Calculated properties

| crystal | symmetry | system | theory | remark | result |
|---|---|---|---|---|---|
| amorphous Ga2O3 | - | O atom (bonded to 3 Ga at 1.82 to 2.16 Å), defect-free, quenched sample 5 | LAK on r2SCAN geometries | such values missed their lab check; a learned potential made the glass | ¹⁷O QCC (C_Q) -4.62 MHz |
| InMe3 adsorbed on fluorinated α-Al2O3(0001), with 5.1 terminal F and 5.1 bridging F per nm² | - | associative (non-dissociative) adsorption at 0.73 nm⁻² | r2SCAN+rVV10 | partly dissociated, with a bond stretched by over 18%; at best metastable, as a reacted form is lower in r2SCAN+rVV10; a bond of the surface opens | shortest In-F bond length between adsorbate and surface 2.36 angstrom; shortest C-Al bond length between adsorbate and surface 2.02 angstrom; largest adsorption-induced change in In-C bond length 0.485 angstrom |
| an O vacancy near the interface of amorphous La2O3 on amorphous SiO2 | - | 1.5 Å into the amorphous SiO2 from interface 2, at a site bonded to 1 La + 2 Si | r2SCAN | one site in one model; includes a wider rearrangement of the stack; not converged with the cell's size; the same calculation in HSE06 missed its lab check | thermodynamic charge-state transition energy (+2/+1) measured from the valence band top of amorphous La₂O₃ 1.58 eV; thermodynamic charge-state transition energy (+1/0) measured from the valence band top of amorphous La₂O₃ 2.00 eV |
| a Si dangling bond (backed by one Ge, one O and one Si) near the interface of HfO2/SiO2 on Si0.5Ge0.5(001) strained to Si | - | 0.7 Å into the Si0.5Ge0.5 from interface 1, the upper (001) face of Si0.5Ge0.5 against SiO2, total charge 0, reaction: Si• + NH3 → Si-NH2 + H | RPBE + transition-state theory with a kT/h prefactor | one path at one site in one model; the released atom ends up bonded, not free; not checked against measurements | log10(kf/s⁻¹) with zero-point energy correction at 125 °C -20.7; log10(kf/s⁻¹) with zero-point energy correction at 400 °C -6.7; log10 kr (s⁻¹, ZPE-corrected, T = 125 °C) -4.0; log10 kr (s⁻¹, ZPE-corrected, T = 400 °C) 3.1 |
| low-density a-InGaZnO₄ (ρ = 5.24 g/cm³) | - | O atom (neighbours Ga at 1.98 Å (which has 5 O), Ga at 2.05 Å (4 O), In at 2.08 Å (3 O); 2.33 Å from the defect) at an O vacancy with one H 2.5 Å away (charge 0; as H on metal; the missing O was bonded to 1 In, 1 Ga and 1 Zn; the metals nearest to the vacant site are In at 2.0 Å, Zn at 2.2 Å, In at 2.6 Å, Ga at 3.1 Å and Zn at 3.1 Å) | r2SCAN | a learned potential made the glass; this form is never the stable one in HSE06 | s-orbital spin population in the atom's PAW sphere 0.002 electrons; p spin population ρp inside the atom's PAW sphere 0.058 electrons |
| fully OH-capped 4H-SiC(0001) surface, one OH per topmost Si | - | ordered monolayer of the aminosilane C6H17NSi (O-H* + R-SiMe2(NMe2) → O-SiMe2R* + HNMe2, R = ethyl) | optB88-vdW on rev-vdW-DF2 geometries | this kind of calculation missed its lab check; on the hexagonally stacked one of this polytype's two terraces | most favourable monolayer density in terms of energy per molecule (of 2.04, 2.44 and 3.05) 2.04 molecules/nm² |
| Sn_1 on Au(100) | - | - | transition-state theory on r2SCAN+rVV10 | this method missed its lab check on barriers | hopping rate per path in the easiest direction at 25 °C 0.60 s⁻¹; hopping rate per path in the easiest direction at 100 °C 200 s⁻¹; hopping rate per path in the easiest direction at 250 °C 150000 s⁻¹; hopping rate per path in the easiest direction at 400 °C 6.1e+06 s⁻¹ |
| saddle point for the gas-phase SiHCl₃ + CH₃SH → SiHCl₂SCH₃ + HCl protonolysis reaction | - | on the singlet potential energy surface | ωB97X-D3(BJ) | - | magnitude of the imaginary vibrational frequency 504 cm-1; total Hirshfeld charge of the reactant 1 fragment -0.33 e |
| Ge | - | In-vacancy complex (V_Ge–In_Ge), ground-state configuration in each charge state | DD-r2SCAN | the spin is unsure | P_min (q = -1, EF at VBM), lowest principal value of the elastic dipole tensor Pij (P > 0 for expansion) -17.6 eV; intermediate principal value of the elastic dipole tensor (positive = expansive) for charge state -1, Fermi level at the VBM -2.0 eV; highest principal component of the elastic dipole tensor, P_max (charge state -1, Fermi level at the valence band maximum, positive for expansion of the host) -2.0 eV |
| amorphous 1:4:1 indium-gallium-zinc oxide | - | O atom (neighbours Ga at 1.82 Å (which has 4 O), Ga at 1.87 Å (4 O), Ga at 2.19 Å (5 O); 2.62 Å from the defect) at an O vacancy (charge +2; the missing O was bonded to 2 Ga and 1 Zn; nearest metals Ga at 1.6 Å, Ga at 2.4 Å, Zn at 2.7 Å, Ga at 3.0 Å and Ga at 3.5 Å) | r2SCAN ΔSCF | not checked against measurements; a learned potential made the glass; includes a lasting rearrangement of the glass; without the cell's charged background, about 0.2 eV higher per unit of positive charge | O 1s chemical shift in binding energy, referenced to the average of all O sites in the defect-free film 0.62 eV |
| interstitial H in amorphous In2O3 (in cells of 150 atoms) | - | 150-atom model no. 1, EF = E_CBM, chemical potential from ½H₂ | DD-PBE0 | a learned potential made the glass; the activation energy is too high, to judge by measurements on In-Ga-Zn oxides | E_form,min + E_mig (long-range), charge +1 -0.21 eV |
| clean Pt(111) | - | recoil ejection of Pt from the surface, 0.80 nm² cell at 0 K, one run after an energy transfer of 7.781 eV knocks the outermost Pt outward along the normal, initially 9 Pt–Pt bonds to the surface | r2SCAN molecular dynamics | - | vertical rise Δz of Pt at 21.26 fs 0.58 angstrom; vertical rise Δz of Pt at 38.55 fs 1.03 angstrom; vertical rise Δz of Pt at 61.22 fs 1.56 angstrom; vertical rise Δz of Pt at 82.81 fs 2.01 angstrom; vertical rise Δz of Pt at 114.23 fs 2.54 angstrom; vertical rise Δz of Pt at 150.23 fs 3.00 angstrom |
| single Co atom adsorbed on the Ni(111) surface at a biaxial tensile strain of 1.5% | - | - | RPBE | the same calculation in r2SCAN+rVV10 missed its lab check on metal adatoms | E_ads (vs. isolated atom, negative = bound) -3.126 eV |
| Ag transport along the coincidence interface of Cu(111) with Ti(0001) | - | surface cell ratio 4:3, misorientation 30°, Ti strain ε1 = -0.6%, ε2 = -0.6% | RPBE | the same calculation in r2SCAN missed its lab check; an idealized interface; may depend on the cell's width | activation energy in the easiest direction minus the bulk value -0.30 eV; activation energy in the easiest direction minus the bulk value, plus the segregation energy -0.42 eV |
| BiSbTe₃ | P2/m, no. 10 | substitutional Be impurity at the Sb site, ordered phase of the alloy | HSE06 | - | nearest-neighbour Be–Te distance, charge state -1 2.39 angstrom; distance of the Be atom from the lattice site, charge -1 1.15 angstrom |
| the reaction WCl5* → WCl4* + Cl* on Si-terminated tetragonal WSi2(112) precovered with 7.2 H per nm² | - | 1.24 nm² cell | harmonic transition-state theory on rev-vdW-DF2 | this method missed its lab check on clean surfaces' barriers; the layer rearranges into a higher form than its reference, and a lower one may exist; the surface itself rearranges; may be too fast, as any rise to the separated fragments isn't counted | log10(kf/s⁻¹) at 200 °C 6.5; log10(kf/s⁻¹) at 300 °C 7.5; log10(kf/s⁻¹) at 400 °C 8.2 |
| hydroxylated anatase TiO2(001), with 4.7 terminal OH per nm² | - | C atom (in C8H20N2Ti; bonded to 2 H, N and C; one of 4 alike) of the adsorbed product of the step O-H* + O-Ti(NEt2)3* → (O)2Ti(NEt2)2* + HNEt2 (earlier: Ti(NEt2)4 binds at O-H and loses NEt2 as HNEt2), coverage 0.78 per nm² | r2SCAN ΔSCF on r2SCAN+rVV10 geometries | not checked against measurements; the real surface's full reconstruction is left out; the product may have lower forms | core-level C 1s binding-energy shift (relative to C bonded to 2 H, N and C in gaseous Ti(NEt2)4) 0.33 eV; initial-state part of the C 1s shift (relative to C bonded to 2 H, N and C in gaseous Ti(NEt2)4) 1.18 eV; final-state (screening) part of the C 1s shift (relative to C bonded to 2 H, N and C in gaseous Ti(NEt2)4) -0.85 eV |
| gaseous Bi(SiH3)2 | - | name: bis(silyl)bismuth | binary-encounter-Bethe (BEB) theory on G0W0 levels//ωB97X-D3(BJ) | not checked against measurements | electron-impact TICS at 70 eV 14.9 Å²; electron-impact TICS at 100 eV 13.5 Å²; electron-impact TICS at 200 eV 9.60 Å²; electron-impact TICS at 500 eV 5.19 Å²; electron-impact TICS at 1000 eV 3.04 Å² |
| clean Ta(110) | - | ordered monolayer of C6H6O (R-OH → RO* + ½ H2, R = phenyl), coverage 3.72 molecules nm⁻², 2 per surface cell | rev-vdW-DF2 | a ring has leant over, and binds through its carbons | mean number of surface anchoring bonds 8 per molecule; avg. bond length, adsorbate O to substrate Ta 2.25 angstrom; avg. bond length, adsorbate C to substrate Ta 2.45 angstrom |
| AlN(0001) with 3/4 ML of F (1 ML = one per top-layer Al atom) | - | surface Al atom (bonded to 3 N; 2.0 Å below the adsorbate-free surface's top heavy atom) beside reacted ZnEt2 (split into C2H5Zn (on F) and C2H5 (on Al)), surface coverage 1.00 nm⁻² | HSE06 ΔSCF on r2SCAN+rVV10 geometries | its lab check passed, but had no case like this; the slab has an unscreened polarization field; the slab's own field lowers the top's lines by roughly 0.55 eV against the substrate's; other products may be lower; less sure, as electrons probably drifted into a level that the hole pulls down | EB(Al 2p3/2) − EB(substrate Al 2p3/2) 0.86 eV |
| a-In-Zn-O (cation ratio In:Zn = 1:1) | - | O atom (bonded to 2 In and 2 Zn at 2.00 to 2.16 Å), undefected host, quenched structure no. 5 | LAK on r2SCAN geometries | such values missed their lab check; a learned potential made the glass | ¹⁷O QCC (C_Q) 2.78 MHz |
| Fe(110) with an adatom | - | reaction Fe* + 2 Hhfac(g) → Fe(hfac)2(g) + H2(g) at the added Fe atom (originally bonded to 4 Fe), 1.44 nm² cell | rev-vdW-DF2//r2SCAN+rVV10 | not checked against measurements | overall reaction energy per removed atom -0.62 eV |
| h-BN | P63/mmc | O on N's site next to Si on B's site, at the measured lattice, charge +1, spin 1/2, about Cs symmetry, nucleus: O with 2 B at 1.47 Å and 1 Si at 1.75 Å, part of the defect, 1.75 Å from the atom with the most spin | HSE06 | - | ¹⁷O HFC principal value Aii (lowest in magnitude) -63.5 MHz; principal component of A(¹⁷O) with the second-largest magnitude -64.1 MHz; ¹⁷O A-tensor eigenvalue of largest magnitude -94.8 MHz; core contribution to the ¹⁷O Fermi contact term 7.20 MHz |
| hexagonal La₂O₃ | - | substitutional Si impurity at the La site, charge 0, spin 1/2, about Cs symmetry, nucleus: La with 7 O at 2.39 to 2.85 Å, with the most spin, mean of 2 alike | PBEsol on HSE06 geometries | this charge is never the stable one; probably depends on the cell's size | atomic spin population (Voronoi partitioning) 0.120 electrons |
| CH₃CH(CH₃)O* dissociation to CH₃CH(CH₂)O* + H* on the Ti₅Si₃(0001) surface exposing both Si and Ti | - | - | harmonic transition-state theory on optB88-vdW//rev-vdW-DF2 | the same calculation in rev-vdW-DF2 missed its lab check on barriers; the program warned about an electronic state; further bonds break past the saddle | log10(kf/s⁻¹) at 200 °C 2.6; log10(kf/s⁻¹) at 300 °C 4.3; log10(kf/s⁻¹) at 400 °C 5.5; lg(k_rev/s⁻¹) at 300 °C, site-normalised, unit coverages -0.7 |
| Zn₂SnO₄ (P₄₁₂₂) doped to 3.1×10²¹ cm⁻³ with Hf on the Zn sublattice (12.5% of sites) | - | uncharged dopants in a regular array, each next to 6 oxygen atoms, r2SCAN lattice as before doping, point symmetry 1 at the dopant, SOC ignored | LAK on r2SCAN geometries | not checked against measurements; another form is close in energy, and other methods may prefer it; the conduction band edge is ill-defined | ΔE of the lowest split CBM level (doped minus undoped) -0.733 eV; spectral weight carried by the lowest level arising from the conduction-band-edge splitting 69 %; doping-induced shift of the second-lowest level of the split conduction band edge 1.196 eV; unfolded spectral weight of the second-lowest component of the split conduction band minimum 25 % |
| a shorted capacitor of wurtzite Al0.67Sc0.33N (0001) between Ti-ended TiN(111) electrodes | - | 8 cation planes thick, ordered alloy with zigzag chains of the rarer cation, rock-salt TiN strained to fit the film, single domain, with 1/3 O added for each outermost cation at its top interface | TASK on r2SCAN+rVV10 geometries | not checked against measurements; the electrode is strained by up to 5.6%; an interface reacted; sensitive to spin; carriers spilled into the film in r2SCAN+rVV10, so barriers and fields reflect a pinned band edge, not the interface | polarisation-induced change in mean electron barrier Δφn (both interfaces, up state minus down state) 0.39 eV |
| monoclinic HfO₂ | - | interstitial Ni atom, total spin moment of 0 μB in the +2 charge state and 1 μB in the +1 charge state | HSE06 | a lower electronic state was found; the host also self-traps holes; such energies were too low in their lab check | classical (Franck-Condon) emission energy for radiative hole capture at charge +1 1.36 eV; vertical hole photoionization energy of the defect in charge state +2 4.06 eV |
| aluminum (111) (clean starting surface, added fluorine coverage 1.2 nm⁻²) | - | recoil ejection of AlF from the surface, surface-normal impulse toward the vacuum on all of AlF, linked to the slab by 6 Al–Al bonds, its Al located 1.69 Å below the uppermost atom, 0.83 nm² cell at 0 K | PBEsol on r2SCAN geometries | the same calculation in r2SCAN missed its lab check on differences between elements' cohesive energies | single-point removal energy of neutral AlF with no geometry optimization 2.39 eV |
| dissociative electron attachment to gas-phase TaF₅(OH₂) yielding F⁻ and TaF₄(OH₂) | - | - | CCSD(T)//ωB97X-D3(BJ) | not checked against measurements | thermodynamic threshold energy at 0 K 2.95 eV |
| ordered Mg₀.₁₂₅Zn₀.₈₇₅Se | F4̄3m, no. 216 | substitutional Nb impurity at the Zn site, alloy with ordered site occupancy, 4b crystallographic site with 4 adjacent selenium atoms, 2.47 Å away on average | DD-RSH-CAM | - | lowest stable net charge 0.00 e |
| a-Ga-Zn-O (cation ratio Ga:Zn = 5:1) | - | O atom (bonded to 2 Ga and 1 Zn at 1.84 to 1.92 Å), undefected host, quenched structure no. 4 | LAK on r2SCAN geometries | such values missed their lab check; a learned potential made the glass | ¹⁷O QCC (C_Q) 5.40 MHz |